Calculations on polar o-HfO2 co-doped on the cation sublattice with Ba (3.12%) and Ta (6.25%) (0 GPa, Hf29Ta2BaO64 quasirandom supercell, single configuration, single domain, 1-axis on the long axis, 3-axis on the polarization vector as defined from cubic fluorite) with HSE (remark: not checked against measurements) yield a piezo coefficient d33 of -1.8 pm/V, a piezo coefficient d31 of -5.7 pm/V, a piezo coefficient d32 of -1.2 pm/V, a piezo coefficient d15 of -3.5 pm/V, a piezo coefficient d24 of 6.8 pm/V and a thin-film piezoelectric coefficient d33,f along c, substrate-clamped of -3.66 pm/V. With HSE, we obtain for polar orthorhombic (Pca21) ZrO2 with La on 3.12% of the cation sites and H on 1.56% of the anion sites (stress-free, one quasi-random Zr31LaO63H cell, single domain, axis 1 the long one and 3 along the polarization as counted from fluorite) (remark: not checked against measurements) a piezo coefficient d33 of -1.7 pm/V, a piezo coefficient d31 of -4.6 pm/V, a piezo coefficient d32 of -2.4 pm/V, a piezo coefficient d15 of -4.3 pm/V, a piezo coefficient d24 of 6.8 pm/V and a thin-film piezoelectric coefficient d33,f along c, substrate-clamped of -3.66 pm/V. With r²SCAN, we obtain for Ca-doped, O-deficient Pca2_1 Hf0.5Zr0.5O2 with Ca on 3.12% of cation sites and O vacancies on 1.56% (charge-compensating) plus 1.56% (uncompensated) of the O sites (0 GPa, Zr16Hf15CaO62 quasirandom supercell, single configuration, single domain, 1-axis on the long axis, 3-axis on the polarization vector as defined from cubic fluorite) (remark: not checked against measurements) a piezo coefficient d33 of -1.2 pm/V, a piezo coefficient d31 of -2.4 pm/V, a piezo coefficient d32 of -2.0 pm/V, a piezo coefficient d15 of -0.7 pm/V, a piezo coefficient d24 of 9.8 pm/V and a thin-film piezoelectric coefficient d33,f along c, substrate-clamped of -2.52 pm/V. Calculations on wurtzite GaN with Li on 16.7% of the cation sites and Ta on 16.7% of the cation sites (stress-free, one quasi-random Ga32Li8Ta8N48 cell, single domain) with LDA (remark: the same calculation in r2SCAN+rVV10 missed its lab check; the gap is narrow, which makes responses unsure; functionals disagree widely) yield a piezo coefficient d33 of 12.4 pm/V and a thin-film piezoelectric coefficient d33,f along c, substrate-clamped of 8.42 pm/V. With GGA-PBEsol, we obtain for wurtzite ZnS with Mg on 50% of the cation sites (stress-free, one quasi-random Zn24Mg24S48 cell, single domain) (remark: not checked against measurements) a piezo coefficient d33 of 7.1 pm/V, a piezo coefficient d31 of -3.5 pm/V, a piezo coefficient d15 of -7.9 pm/V and a thin-film piezoelectric coefficient d33,f along c, substrate-clamped of 4.11 pm/V. With r²SCAN, we obtain for Pca2_1 Hf0.5Zr0.5O2:(Gd,Si) with 6.25% Gd and 3.12% Si on the cation sublattice and 1.56% charge-compensating V_O on the O sublattice (0 GPa, Zr15Hf14Gd2SiO63 quasirandom supercell, single configuration, single domain, 1-axis on the long axis, 3-axis on the polarization vector as defined from cubic fluorite) (remark: not checked against measurements) a piezo coefficient d33 of -0.3 pm/V, a piezo coefficient d31 of -1.9 pm/V, a piezo coefficient d32 of -1.8 pm/V, a piezo coefficient d15 of 1.2 pm/V, a piezo coefficient d24 of 12.4 pm/V and a thin-film piezoelectric coefficient d33,f along c, substrate-clamped of -1.43 pm/V. Calculations on polar orthorhombic (Pca21) ZrO2 with C on 3.12% of the anion sites and compensating vacancies on 3.12% of the O sites (stress-free, Zr32C2O60 cell, single domain, axis 1 the long one and 3 along the polarization as counted from fluorite) with r2SCAN+rVV10 (remark: not checked against measurements) yield a piezo coefficient d33 of -1.0 pm/V, a piezo coefficient d31 of -0.2 pm/V, a piezo coefficient d32 of -2.8 pm/V, a piezo coefficient d15 of -0.3 pm/V, a piezo coefficient d24 of 13.1 pm/V and a thin-film piezoelectric coefficient d33,f along c, substrate-clamped of -2.03 pm/V. With HSE, we obtain for polar o-ZrO2 co-doped on the cation sublattice with Y (6.25%) and W (3.12%) (0 GPa, Zr29Y2WO64 quasirandom supercell, single configuration, single domain, 1-axis on the long axis, 3-axis on the polarization vector as defined from cubic fluorite) (remark: not checked against measurements) a piezo coefficient d33 of -1.9 pm/V, a piezo coefficient d31 of -6.7 pm/V, a piezo coefficient d32 of -2.6 pm/V, a piezo coefficient d15 of -5.1 pm/V, a piezo coefficient d24 of 7.0 pm/V and a thin-film piezoelectric coefficient d33,f along c, substrate-clamped of -4.23 pm/V.